Computed values

r²SCAN+rVV10 gives RbYCuCl5 in C2/c an electron density of states mass of 1.1 m_e, an effective density of conduction states at 300 K of 2.9e+19 per cm³, a distance to the next conduction band of 0.34 eV, a hole mass of 10 m_e, a hole density of states mass of 9.2 m_e and an effective density of valence states at 300 K of 7e+20 per cm³.
r²SCAN+rVV10 predicts that CsSiTe3 in Cc has an electron density of states mass of 1.1 m_e, an effective density of conduction states at 300 K of 3e+19 per cm³, a distance to the next conduction band of 0.00 eV, a hole mass of 1.5 m_e, a hole density of states mass of 1.5 m_e and an effective density of valence states at 300 K of 4.8e+19 per cm³.
r²SCAN+rVV10 predicts that monoclinic rubidium magnesium chloride Rb₂Mg₃Cl₈ in #12 has an electron density of states mass of 0.45 m_e, an effective density of conduction states at 300 K of 7.6e+18 per cm³, a distance to the next conduction band of 1.77 eV, a hole mass of 5.3 m_e, a hole density of states mass of 8.8 m_e and an effective density of valence states at 300 K of 6.5e+20 per cm³.
r2SCAN gives β-HfB₂O₅ an electron density of states mass of 2.8 m_e, an effective density of conduction states at 300 K of 1.2e+20 per cm³, a distance to the next conduction band of 0.03 eV, a hole mass of 4.6 m_e, a hole density of states mass of 6.3 m_e and an effective density of valence states at 300 K of 3.9e+20 per cm³.
r²SCAN+rVV10 gives monoclinic C₁₂H₈Cl₂CuN₄ in #14 an electron density of states mass of 20 m_e, an effective density of conduction states at 300 K of 2.2e+21 per cm³, a distance to the next conduction band of its spin of 0.00 eV, a hole mass of 8.6 m_e, a hole density of states mass of 7.6 m_e and an effective density of valence states at 300 K of 5.2e+20 per cm³.
r²SCAN+rVV10 gives triclinic C₂H₉AsN₄O₄S in #2 an electron density of states mass of 8.1 m_e, an effective density of conduction states at 300 K of 5.7e+20 per cm³, a distance to the next conduction band of 0.17 eV, a hole mass of 7.5 m_e, a hole density of states mass of 6.9 m_e and an effective density of valence states at 300 K of 4.5e+20 per cm³.
r2SCAN gives monoclinic calcium lutetium silver sulfide CaLuAgS₃ in #12 an electron density of states mass of 0.48 m_e, an effective density of conduction states at 300 K of 8.3e+18 per cm³, a distance to the next conduction band of 0.82 eV, a hole mass of 0.60 m_e, a hole density of states mass of 1.1 m_e and an effective density of valence states at 300 K of 3e+19 per cm³.
r²SCAN+rVV10 predicts that Y3CBr5 in P-1 has an electron density of states mass of 2.8 m_e, an effective density of conduction states at 300 K of 1.2e+20 per cm³, a distance to the next conduction band of 0.54 eV, a hole mass of 1.1 m_e, a hole density of states mass of 1.8 m_e and an effective density of valence states at 300 K of 6.3e+19 per cm³.
r²SCAN+U gives monoclinic thallium manganese chromium fluoride Tl₃Mn₂CrF₉ in #12 an electron density of states mass of 0.50 m_e, an effective density of conduction states at 300 K of 9e+18 per cm³, a distance to the next conduction band of its spin of 0.44 eV, a hole mass of 49 m_e, a hole density of states mass of 17 m_e and an effective density of valence states at 300 K of 1.7e+21 per cm³.
r2SCAN predicts that tetragonal Sr₂InO₃F in #129 has an electron density of states mass of 0.38 m_e, an effective density of conduction states at 300 K of 5.9e+18 per cm³, a distance to the next conduction band of 0.54 eV, a hole mass of 0.87 m_e, a hole density of states mass of 2.4 m_e and an effective density of valence states at 300 K of 9.4e+19 per cm³.
r²SCAN+rVV10 gives monoclinic Os₂OF₈ in #12 an electron density of states mass of 17 m_e, an effective density of conduction states at 300 K of 1.8e+21 per cm³, a distance to the next conduction band of its spin of 0.00 eV, a hole mass of 11 m_e, a hole density of states mass of 12 m_e and an effective density of valence states at 300 K of 1e+21 per cm³.
r²SCAN+rVV10 gives monoclinic potassium zinc indium chloride KZnInCl₄ in #11 an electron density of states mass of 0.75 m_e, an effective density of conduction states at 300 K of 1.6e+19 per cm³, a distance to the next conduction band of 0.59 eV, a hole mass of 1.6 m_e, a hole density of states mass of 2.7 m_e and an effective density of valence states at 300 K of 1.1e+20 per cm³.
r²SCAN+rVV10 predicts that hydromagnesite (Mg₅(CO₃)₄(OH)₂·4H₂O) has an electron density of states mass of 0.64 m_e, an effective density of conduction states at 300 K of 1.3e+19 per cm³, a distance to the next conduction band of 0.75 eV, a hole mass of 24 m_e, a hole density of states mass of 13 m_e and an effective density of valence states at 300 K of 1.2e+21 per cm³.
r2SCAN predicts that rhombohedral CdCN₂ in #166 has an electron density of states mass of 0.76 m_e, an effective density of conduction states at 300 K of 1.6e+19 per cm³, a distance to the next conduction band of 3.39 eV, a hole mass of 0.85 m_e, a hole density of states mass of 5.6 m_e and an effective density of valence states at 300 K of 3.3e+20 per cm³.
r²SCAN+rVV10 gives monoclinic cesium holmium scandium telluride Cs₃Ho₂ScTe₆ in #12 an electron density of states mass of 1.3 m_e, an effective density of conduction states at 300 K of 3.9e+19 per cm³, a distance to the next conduction band of 0.20 eV, a hole mass of 0.50 m_e, a hole density of states mass of 1.0 m_e and an effective density of valence states at 300 K of 2.6e+19 per cm³.
r²SCAN+rVV10 predicts that rhombohedral PuH₂Br in #166 has an electron density of states mass of 17 m_e, an effective density of conduction states at 300 K of 1.7e+21 per cm³, a distance to the next conduction band of its spin of 0.00 eV, a hole mass of 48 m_e, a hole density of states mass of 28 m_e and an effective density of valence states at 300 K of 3.7e+21 per cm³.